Computed values

[r2SCAN] Ag4Al3 in I4mm, Ni substituting for Al (site 3 of 3), 1 in 15: lattice constant a = 2.838 Å, lattice constant c = 28.50 Å, mean distance from the doped site to its 12 nearest neighbours = 2.801 Å, change in volume per atom = -1.377 %
[r2SCAN] orthorhombic MgSc2SnN4 in Pmm2, no. 25, titanium atom occupying a scandium lattice site (site 1 of 2), 1/8 substitution: lattice constant a = 3.688 Å, lattice constant b = 4.523 Å, lattice constant c = 6.354 Å, mean distance from the doped site to its 5 nearest neighbours = 2.071 Å, change in volume per atom = -0.311 %
[r²SCAN+D3(BJ)] rhombohedral YInSe3 in R3m, no. 160, iodine atom occupying a selenium lattice site (next to 1 In), 1/21 substitution: lattice constant a = 4.157 Å, lattice constant c = 29.47 Å, mean distance from the doped site to its nearest neighbour = 3.150 Å, change in volume per atom = 2.639 %
[PBEsol] orthorhombic Mn2Fe2Co3Ni9 in Pmm2, no. 25: lattice constant a = 3.490 Å, lattice constant b = 3.518 Å, lattice constant c = 13.85 Å
[r2SCAN] cubic rhenium trioxide, bromine atom occupying an oxygen lattice site, 1/24 substitution: lattice constant a = 3.746 Å, mean distance from the doped site to its 2 nearest neighbours = 2.418 Å, change in volume per atom = -0.042 %
[r2SCAN] tetragonal Sc3AuIn2 in P4/mmm, no. 123, zinc atom occupying an indium lattice site, 1/8 substitution: lattice constant a = 3.405 Å, lattice constant c = 10.91 Å, mean distance from the doped site to its 14 nearest neighbours = 3.213 Å, change in volume per atom = -1.453 %
[r2SCAN] rhombohedral SrCaPI in R3m, no. 160, lanthanum atom occupying a calcium lattice site, 1/7 substitution: lattice constant a = 4.413 Å, lattice constant c = 22.93 Å, mean distance from the doped site to its 3 nearest neighbours = 2.879 Å, change in volume per atom = -0.202 %
[PBEsol] monoclinic niobium tetratelluride (NbTe4) in C2/c, no. 15: lattice constant a = 9.177 Å, lattice constant b = 9.200 Å, lattice constant c = 6.784 Å
[r2SCAN] tetragonal Ta2VO6 in P4_2/mnm, no. 136, carbon atom occupying an oxygen lattice site (site 1 of 2), 1/24 substitution (remark: not the ground state): lattice constant a = 4.747 Å, lattice constant c = 9.158 Å, mean distance from the doped site to its 3 nearest neighbours = 1.961 Å, change in volume per atom = -0.478 %
[r²SCAN+D3(BJ)] V2Sn2S5Se3 in Cm: lattice constant a = 13.35 Å, lattice constant b = 3.517 Å, lattice constant c = 12.72 Å, density = 4.655 g/cm³, mean distance to the nearest neighbour = 2.452 Å, β of the conventional cell = 118.3 °
[r2SCAN] tetragonal CaMgLa2 in P4/mmm, no. 123: lattice constant a = 4.054 Å, lattice constant c = 8.724 Å, density = 3.963 g/cm³, mean distance to the nearest neighbour = 3.513 Å, shortest distance between two atoms = 3.414 Å
[r2SCAN] tetragonal Ag4Zn5 in I4/mmm, no. 139, nickel atom occupying a zinc lattice site (next to 4 Ag and 8 Zn), 1/15 substitution: lattice constant a = 8.241 Å, lattice constant c = 4.045 Å, mean distance from the doped site to its 12 nearest neighbours = 2.688 Å, change in volume per atom = -1.099 %
[r2SCAN] tetragonal Mg5IrPt4 in P4/mmm, no. 123: lattice constant a = 3.167 Å, lattice constant c = 15.22 Å
[r2SCAN] orthorhombic TiNbNi in Ima2, no. 46: lattice constant a = 4.857 Å, lattice constant b = 6.094 Å, lattice constant c = 6.101 Å, density = 7.336 g/cm³, mean distance to the nearest neighbour = 2.537 Å, shortest distance between two atoms = 2.429 Å
[r2SCAN] Sc2SbS in R-3m: lattice constant a = 3.884 Å, lattice constant c = 19.55 Å, density = 4.752 g/cm³, mean distance to the nearest neighbour = 2.720 Å, shortest distance between two atoms = 2.664 Å
[r2SCAN] HfGa7 in Fm-3m: lattice constant a = 8.218 Å
[r2SCAN] hexagonal LaIrAl in P-62m, no. 189, gallium atom occupying an aluminum lattice site, x_Ga = 16.7%: lattice constant a = 7.146 Å, lattice constant c = 4.262 Å, mean distance from the doped site to its 6 nearest neighbours = 2.826 Å, change in volume per atom = 0.208 %
[PBEsol] tetragonal CoPtNi2Al4 in I4/mmm, no. 139, silicon atom occupying an aluminum lattice site, 1/16 substitution: lattice constant a = 5.876 Å, lattice constant c = 5.717 Å, mean distance from the doped site to its 8 nearest neighbours = 2.456 Å, change in volume per atom = -0.465 %
[r2SCAN] rhombohedral Ni5Cu3 in R-3m, no. 166: lattice constant a = 4.953 Å, lattice constant c = 12.19 Å
[r2SCAN] cubic ordered Mg0.25Hg0.75Se in P-43m, no. 215, bismuth atom occupying a selenium lattice site, 1/16 substitution: lattice constant a = 6.159 Å, mean distance from the doped site to its 4 nearest neighbours = 2.807 Å, change in volume per atom = 1.532 %
[r2SCAN] hexagonal Hf5In in P-62m, no. 189: lattice constant a = 5.483 Å, lattice constant c = 5.081 Å, density = 12.64 g/cm³, mean distance to the nearest neighbour = 3.118 Å, shortest distance between two atoms = 3.105 Å
[r2SCAN] hexagonal RhZn2Al6 in P-62m, no. 189: lattice constant a = 7.108 Å, lattice constant c = 3.140 Å, density = 4.781 g/cm³, mean distance to the nearest neighbour = 2.578 Å, shortest distance between two atoms = 2.543 Å
[PBEsol] monoclinic ordered Sc2Te0.5Se0.5 in P2_1/m, no. 11: lattice constant a = 6.189 Å, lattice constant b = 5.705 Å, lattice constant c = 7.569 Å
[PBEsol] Mn3Fe3Ga2 in Pmmm: lattice constant a = 3.353 Å, lattice constant b = 3.696 Å, lattice constant c = 7.460 Å
[r2SCAN] cotunnite-type calcium fluoride, tungsten atom occupying a calcium lattice site, 1/8 substitution: lattice constant a = 5.984 Å, lattice constant b = 3.568 Å, lattice constant c = 7.127 Å, mean distance from the doped site to its 7 nearest neighbours = 2.365 Å, change in volume per atom = 2.722 %
[r2SCAN] Pt2Sn in I4/mmm: lattice constant a = 3.957 Å, lattice constant c = 7.386 Å
[PBEsol] Fe6Pt2PdNi in P4mm, Ru substituting for Fe (site 1 of 6), 4.17% Ru: lattice constant a = 2.676 Å, lattice constant c = 17.48 Å, mean distance from the doped site to its 12 nearest neighbours = 2.606 Å, change in volume per atom = 0.442 %
[HSE06+D3] BiSeI in P21/m: lattice constant a = 6.931 Å, lattice constant b = 4.231 Å, lattice constant c = 7.532 Å, density = 6.245 g/cm³, mean distance to the nearest neighbour = 2.931 Å, β of the conventional cell = 92.73 °; vs experiment: BiSeI (Pnma): density 7.16 g/cm³ (298 K, X-ray)
[PBEsol] rhombohedral Sc2Mn3Al in R-3m, no. 166: lattice constant a = 4.829 Å, lattice constant c = 12.65 Å, density = 5.495 g/cm³, mean distance to the nearest neighbour = 2.576 Å, mean distance from Mn to its 12 nearest neighbours = 2.682 Å
[r2SCAN] tetragonal ZrPdIn2 in P4/mmm, no. 123: lattice constant a = 3.219 Å, lattice constant c = 7.584 Å, density = 9.027 g/cm³, mean distance to the nearest neighbour = 2.894 Å, shortest distance between two atoms = 2.820 Å
[r2SCAN] Ba3ScZr2O9 in P-3m1: lattice constant a = 5.938 Å, lattice constant c = 7.279 Å
[r2SCAN] rhombohedral InGa4Al2As7 in R3m, no. 160, tin atom occupying an aluminum lattice site (site 2 of 2), 1/8 substitution: lattice constant a = 4.083 Å, lattice constant c = 69.59 Å, mean distance from the doped site to its 4 nearest neighbours = 2.638 Å, change in volume per atom = 1.466 %